Calculated properties

| Compound | Symmetry | Method | Result |
|---|---|---|---|
| Al4CoIrTi4 | P-1 | SevenNet-l3i5 (machine-learned potential) | enthalpy of formation -0.53 eV/atom |
| LuZn2SbSO5 | P1 | DFT-PBEsol | polycrystalline shear wave velocity 2.873 km/s; elastic-constant Debye temperature T_D 408.1 K |